Relaxed structures from a DFT study of Co (P63/mmc); in tension along [10-11]

They can include metastable forms, forms that only their symmetry keeps from distorting, and reference structures, such as a clean host or a free molecule. Many lattices were held, and may come from another functional.

The crystal (Co, net moment 3.1 μB), relaxed in PBEsol with its tensile strain held at 1% and its other strains free:
{"group": "C2/m", "cell": {"a": 4.274, "b": 2.451, "c": 3.98, "beta": 90.74}, "sites": [["Co", "4i", 0.166, 0.5, 0.75]]}

The crystal (Co, net moment 3.2 μB), relaxed in PBEsol with its tensile strain held at 2.5% and its other strains free:
{"group": "C2/m", "cell": {"a": 4.3, "b": 2.443, "c": 3.997, "beta": 91.85}, "sites": [["Co", "4i", 0.1654, 0.5, 0.25]]}

The crystal (Co, net moment 3.2 μB), relaxed in PBEsol with its tensile strain held at 5% and its other strains free:
{"group": "C2/m", "cell": {"a": 4.339, "b": 2.432, "c": 4.031, "beta": 93.71}, "sites": [["Co", "4i", 0.1654, 0.5, 0.25]]}

The crystal (Co, net moment 3.2 μB), relaxed in PBEsol with its tensile strain held at 10% and its other strains free:
{"group": "C2/m", "cell": {"a": 4.103, "b": 2.537, "c": 4.085, "beta": 102.85}, "sites": [["Co", "4i", 0.235, 0.5, 0.2472]]}

The crystal (Co, net moment 3.2 μB), relaxed in PBEsol with its tensile strain held at 6.25% and its other strains free:
{"group": "C2/m", "cell": {"a": 4.353, "b": 2.429, "c": 4.051, "beta": 94.66}, "sites": [["Co", "4i", 0.1666, 0.5, 0.7496]]}

The crystal (Co, net moment 3.2 μB), relaxed in PBEsol with its tensile strain held at 8.75% and its other strains free:
{"group": "C2/m", "cell": {"a": 4.126, "b": 2.537, "c": 4.067, "beta": 101.15}, "sites": [["Co", "4i", 0.2209, 0.5, 0.2456]]}

The crystal (Co, net moment 3.2 μB), relaxed in PBEsol with its tensile strain held at 8.12% and its other strains free:
{"group": "C2/m", "cell": {"a": 4.344, "b": 2.436, "c": 4.086, "beta": 96.51}, "sites": [["Co", "4i", 0.1756, 0.5, 0.2463]]}

The crystal (Co, net moment 3.2 μB), relaxed in PBEsol with its tensile strain held at 7.5% and its other strains free:
{"group": "C2/m", "cell": {"a": 4.353, "b": 2.432, "c": 4.073, "beta": 95.82}, "sites": [["Co", "4i", 0.1714, 0.5, 0.7478]]}

The crystal (Co, net moment 3.5 μB), relaxed in r2SCAN with its tensile strain held at 1% and its other strains free:
{"group": "C2/m", "cell": {"a": 4.287, "b": 2.467, "c": 4.044, "beta": 90.61}, "sites": [["Co", "4i", 0.1677, 0.5, 0.7429]]}

The crystal (Co, net moment 3.5 μB), relaxed in r2SCAN with its tensile strain held at 2.5% and its other strains free:
{"group": "C2/m", "cell": {"a": 4.3, "b": 2.464, "c": 4.06, "beta": 91.93}, "sites": [["Co", "4i", 0.1707, 0.5, 0.2425]]}

The crystal (Co, net moment 3.6 μB), relaxed in r2SCAN with its tensile strain held at 5% and its other strains free:
{"group": "C2/m", "cell": {"a": 4.315, "b": 2.463, "c": 4.092, "beta": 94.17}, "sites": [["Co", "4i", 0.1767, 0.5, 0.7419]]}

The crystal (Co, net moment 3.6 μB), relaxed in r2SCAN with its tensile strain held at 3.75% and its other strains free:
{"group": "C2/m", "cell": {"a": 4.308, "b": 2.463, "c": 4.076, "beta": 93.03}, "sites": [["Co", "4i", 0.1735, 0.5, 0.7422]]}

The crystal (Co, net moment 3.6 μB), relaxed in r2SCAN with its tensile strain held at 4.37% and its other strains free:
{"group": "C2/m", "cell": {"a": 4.312, "b": 2.463, "c": 4.084, "beta": 93.6}, "sites": [["Co", "4i", 0.175, 0.5, 0.2421]]}

The crystal (Co, net moment 3.6 μB), relaxed in r2SCAN with its tensile strain held at 5.63% and its other strains free:
{"group": "C2/m", "cell": {"a": 4.314, "b": 2.465, "c": 4.101, "beta": 94.8}, "sites": [["Co", "4i", 0.1789, 0.5, 0.7418]]}

The crystal (Co, net moment 3.6 μB), relaxed in r2SCAN with its tensile strain held at 6.88% and its other strains free:
{"group": "C2/m", "cell": {"a": 4.303, "b": 2.474, "c": 4.116, "beta": 96.22}, "sites": [["Co", "4i", 0.1853, 0.5, 0.7418]]}

The crystal (Co, net moment 3.6 μB), relaxed in r2SCAN with its tensile strain held at 6.57% and its other strains free:
{"group": "C2/m", "cell": {"a": 4.308, "b": 2.471, "c": 4.113, "beta": 95.83}, "sites": [["Co", "4i", 0.1834, 0.5, 0.7417]]}

The crystal (Co, net moment 3.6 μB), relaxed in r2SCAN with its tensile strain held at 6.25% and its other strains free:
{"group": "C2/m", "cell": {"a": 4.312, "b": 2.468, "c": 4.109, "beta": 95.45}, "sites": [["Co", "4i", 0.1815, 0.5, 0.7417]]}

The crystal (Co, net moment 3.3 μB), relaxed in RPBE with its tensile strain held at 1% and its other strains free:
{"group": "C2/m", "cell": {"a": 4.377, "b": 2.51, "c": 4.082, "beta": 90.74}, "sites": [["Co", "4i", 0.1659, 0.5, 0.75]]}

The crystal (Co, net moment 3.3 μB), relaxed in RPBE with its tensile strain held at 2.5% and its other strains free:
{"group": "C2/m", "cell": {"a": 4.404, "b": 2.501, "c": 4.1, "beta": 91.85}, "sites": [["Co", "4i", 0.1651, 0.5, 0.2501]]}

The crystal (Co, net moment 3.3 μB), relaxed in RPBE with its tensile strain held at 5% and its other strains free:
{"group": "C2/m", "cell": {"a": 4.442, "b": 2.491, "c": 4.136, "beta": 93.7}, "sites": [["Co", "4i", 0.1651, 0.5, 0.2501]]}

The crystal (Co, net moment 3.4 μB), relaxed in RPBE with its tensile strain held at 7.5% and its other strains free:
{"group": "C2/m", "cell": {"a": 4.424, "b": 2.505, "c": 4.182, "beta": 96.27}, "sites": [["Co", "4i", 0.1789, 0.5, 0.7446]]}

The crystal (Co, net moment 3.3 μB), relaxed in RPBE with its tensile strain held at 6.25% and its other strains free:
{"group": "C2/m", "cell": {"a": 4.448, "b": 2.491, "c": 4.159, "beta": 94.76}, "sites": [["Co", "4i", 0.1685, 0.5, 0.7483]]}

The crystal (Co, net moment 3.4 μB), relaxed in RPBE with its tensile strain held at 7.08% and its other strains free:
{"group": "C2/m", "cell": {"a": 4.439, "b": 2.498, "c": 4.174, "beta": 95.67}, "sites": [["Co", "4i", 0.1745, 0.5, 0.2459]]}

The crystal (Co, net moment 3.4 μB), relaxed in RPBE with its tensile strain held at 6.65% and its other strains free:
{"group": "C2/m", "cell": {"a": 4.447, "b": 2.493, "c": 4.166, "beta": 95.15}, "sites": [["Co", "4i", 0.171, 0.5, 0.747]]}
